At the r2SCAN level, Ag$_{7}$CuAs$_{4}$O$_{14}$Cl (space group Cc, monoclinic) shows a shear modulus of 15 GPa and a Young's modulus of 42 GPa.
At the r2SCAN+rVV10 level, RbInTe$_{2}$ (space group I4/mcm, tetragonal) shows a shear modulus of 13 GPa and a Young's modulus of 33 GPa.